Computed values

Formula	Space group	System	Functional	Remark	Result
SnInAg2Au	Fmm2	-	RPA@r2SCAN	doubtful: the cell and its end members may not have kept one structure	alloy formation enthalpy from the I4mm parent compounds AuAg2In2 and AuAg2Sn2 25.88 meV/atom
Ru3CuAl6	Amm2	(010) surface, 8.7 Å film	r2SCAN+D3(BJ)-ATM	-	surface energy 1.93 J/m^2
CsNaHgTe2	I-4m2	(100) surface, 7.1 Å film	r2SCAN meta-GGA	-	valence band maximum below the vacuum level 4.02 eV
In2Sb4Te9	Cm	two-dimensional (2D) nanosheet, 1 layer	HSE06+D3	-	mean NN distance 2.964 Å; out-of-plane distance between the outermost atoms 7.206 Å; a 7.342 Å
SnLiBr3(11-20) surface	R3c	7.2 Å film	HSE06 hybrid DFT	-	conduction band minimum below the vacuum level 2.89 eV
WAl2	Fmmm	-	r2SCAN+SOC	-	theoretical E_gap 0.00 eV
Pt2IrY3Mg3(10-10) surface	P-62m	12.6 Å film	SG4	-	DOS near EF (about ±0.2 eV) 0.662 states/eV per atom
Cd3SSeTe(100) surface	Imm2	8.7 Å film	r2SCAN meta-GGA	-	surface energy 0.32 J/m^2
zeta-Nb2O5	-	Y dopant on a Nb site (Y_Nb), 8.33% Y	r2SCAN meta-GGA	-	a 12.87 Å; unit-cell parameter b 4.941 Å; c 5.655 Å; avg. dopant–NN distance (6 neighbors) 2.246 Å; change in cell volume per atom 2.796 %
InPd3	Pm-3m	-	optB88-vdW	-	DOS near EF (about ±0.4 eV) 0.733 states/eV per atom
In4RbI5	-	slab model of the (100) surface, about 11 Å thick ({310} on the underlying cubic axes), with Tl for the outermost In	DFT-LDA	-	theoretical E_gap 1.86 eV
PbCd5S6	C2/m	-	PET-OMat-S (machine-learned potential)	-	compression modulus 61 GPa